Simulation summary

Formula; Space group; Case; Functional; Remark; Result; expt.
AgTaCl6; R-3; at 1.5 GPa; LDA (VWN); -; calculated smallest direct gap 1.857 eV; -
ordered GaP0.5As0.5; P3m1; -; HISS; -; calculated smallest direct gap 1.985 eV; GaP0.5As0.5 (alloy, F-43m): smallest direct gap = 2.04 eV (polycrystal, 1e+17 carriers per cm³, 300 K, electroreflectance)
PtS2; Fd-3m; -; HSE12; -; calculated smallest direct gap 2.509 eV; -
Ba2LuO3F; P4/nmm; -; HSE06; -; "calculated smallest direct gap 4.845 eV; hole mass (harmonic mean over directions) 1.176 m_e; shear modulus (Hill average) 40.50 GPa; Young's modulus (Hill average) 105.1 GPa; elastic constant C11 148.2 GPa; elastic constant C12 54.94 GPa"; -
Li2TlAsS4; I-42m; -; HSE06; -; calculated smallest direct gap 2.371 eV; -
KAgSO4; I-4; -; HSE06; -; calculated smallest direct gap 5.129 eV; -
Mg2Be3S2Se3; R3m; -; HISS; -; calculated smallest direct gap 4.145 eV; -
ordered Mg0.5Cd0.25Zn0.25Se; P-4m2; ε_biax = +2% in the (110) plane, all other strains zero; r2SCAN+D3(BJ); -; calculated smallest direct gap 2.021 eV; -
Mg2In2O5; R3m; +1.5% uniaxial strain along [0001]; r2SCAN+D3(BJ); -; calculated smallest direct gap 2.217 eV; -
RbKCa2As2; P4mm; on the lattice of RbKCa2P2; HSE06; -; calculated smallest direct gap 2.486 eV; -
Sr2MgS3; P-3m1; lattice parameters set to Ca2MgS3 values; M06-2X; -; calculated smallest direct gap 6.212 eV; -
LuAlO3; Pmc21; -; HSE06; -; calculated smallest direct gap 5.983 eV; -
Hg2ZnSeTe2; Imm2; at 3 GPa; r2SCAN; doubtful: the gap is so narrow that the bands may be crossed or inverted; calculated smallest direct gap 0.061 eV; -
AsSeCl; P3m1; at 4 GPa; GLLB-SC; -; calculated smallest direct gap 1.681 eV; -
HfSnS4; P-3m1; -; rev-vdW-DF2; -; calculated smallest direct gap 1.569 eV; -
SiTeS4; P2/m; -; MVS; -; calculated smallest direct gap 0.734 eV; -